Simulation summary

formula  symmetry  case  expt.  functional  remark  result
Pb<sub>3</sub>Zr<sub>2</sub>TiO<sub>9</sub>  P3m1, #156  neutral Pb vacancy defect (site 1 of 3), 30-site supercell, all Δμ = 0 relative to the elemental phases  -  SevenNet-0 (machine-learned potential)  -  formation enthalpy 4.1 eV
monoclinic In<sub>2</sub>Ge<sub>2</sub>O<sub>7</sub>  -  Mo substituting for In, 1/6 substitution  -  PBEsol  -  total spin moment per cell 2.926 Bohr magnetons; highest spin moment of any atom 1.666 Bohr magnetons
B19 WIr  Pmma, #51  (110) facet, 8.2 Å thick film  -  r²SCAN+SOC  -  electron work function 4.6 eV
Bi2InS4I  C2/m  (010) surface, 9.8 Å film  -  HISS+SOC  -  electron affinity (EA) 4.3 eV
In<sub>5</sub>AlAs<sub>4</sub>Sb<sub>2</sub>  P3m1, #156  Sn substituting for In (site 2 of 5), 1/15 substitution  -  PET-OMAD-S (machine-learned potential)  -  substitution energy E<sub>sub</sub> 0.5 eV
ZrCu<sub>2</sub>Zn  Fm-3m, #225  (110) facet, 4.3 Å thick film  -  r2SCAN  -  mean nearest-neighbor separation 2.595 angstrom; height difference between the highest and lowest nuclei in the film 2.800 angstrom; shortest interatomic contact 2.573 angstrom
SrLaAgZn  Pm  -  -  r2SCAN  -  calculated band-gap energy 0.0 eV
CaAuZn<sub>3</sub>  Cmcm, #63  (110) facet, 5.1 Å thick film  -  HSE06  doubtful  electron work function 3.6 eV
InGaTeS  Pm, #6  -  -  r²SCAN+D3(BJ)  -  CBM effective mass 0.17 m_e
ZnInNO  Pmc21  (010) surface, 5.8 Å film  -  HISS+SOC  doubtful: the cells may differ in a second way, such as a distortion that only some of them made, so their differences needn't come from the stated change  calculated band-gap energy 2.7 eV
Ba2AgAuO4  P4/mmm  -  -  GAM  -  mean atomic volume 20 Å³ per atom
Si<sub>3</sub>CGe<sub>2</sub>  Cm, #8  neutral interstitial Ge, 36-atom supercell  -  LDA  -  N(E) within ~0.4 eV of E<sub>F</sub> 0.104 states/eV per atom
TaN  P-62m, #189  (10-10) facet, 7.5 Å thick film  TaN (phase not stated): work function 4.3 eV (film, approximate, gate metal)  PBEsol  -  electron work function 4.4 eV
NaAuPbTe<sub>2</sub>  P-1, #2  Sc substituting for Pb, 1/6 substitution  -  r2SCAN  -  length of lattice vector a 4.858 angstrom; lattice constant b 7.985 angstrom; lattice parameter c 8.202 angstrom; doped-site bond distance d<sub>avg</sub>, averaged over the 6 nearest neighbours 3.011 angstrom; per-atom volume change ΔV/V<sub>0</sub> -3.526 %
MgCd<sub>3</sub>Hg<sub>2</sub>Te<sub>6</sub>  P1, #1  P substituting for Te (site 1 of 6), 1/12 substitution  -  HSE06  doubtful: it includes the strain energy of another functional's geometry  substitution energy E<sub>sub</sub> 2.1 eV
Mg<sub>2</sub>LaAs<sub>2</sub>  P-3m1, #164  (11-20) facet, 10.9 Å thick film  -  r2SCAN  -  electron work function 2.9 eV
orthorhombic Al2GaInSb4  Amm2, No. 38  Ge_Ga (site 2 of 2), 1 in 4  -  r2SCAN  -  length of lattice vector a 4.451 angstrom; lattice constant b 8.879 angstrom; lattice parameter c 24.97 angstrom; doped-site bond distance d<sub>avg</sub>, averaged over the 4 nearest neighbours 2.739 angstrom; per-atom volume change ΔV/V<sub>0</sub> 0.720 %
SrMgAu  Pnma  -  -  PBEsol  -  mean atomic volume 26 Å³ per atom
Mn2FeAs  F-43m  (110) surface, 6.0 Å film  -  HISS  -  N(E) within ~0.2 eV of E<sub>F</sub> 0.228 states/eV per atom; spin polarisation in the vicinity of the Fermi level 4.65 %; highest spin moment of any atom 4.040 Bohr magnetons
UCuPO  P4/nmm, #129  (100) facet, 3.7 Å thick film  -  r2SCAN  -  N(E) within ~0.2 eV of E<sub>F</sub> 0.629 states/eV per atom; spin polarisation in the vicinity of the Fermi level 93.32 %; highest spin moment of any atom 2.031 Bohr magnetons
Hf5Sb3  Fmmm  neutral Hf interstitial, 32-atom cell, Hf-rich  -  HSE06  doubtful: it includes the strain energy of another functional's geometry  formation enthalpy 5.3 eV
pyrite-type PbO<sub>2</sub>  -  -  PbO2 (β, P42/mnm): formation enthalpy -66.12 kcal/mol (298 K)  MACE-MPA-0 (machine-learned potential)  -  E<sub>f</sub> -1.0 eV atom⁻¹
A-La<sub>2</sub>O<sub>3</sub>  -  Pb substituting for La, 1/18 substitution  -  BLYP  -  substitution energy E<sub>sub</sub> 6.9 eV
CuCoS2  R-3m  (11-20) surface, 11.6 Å film  -  HSE06  -  ionisation energy 6.2 eV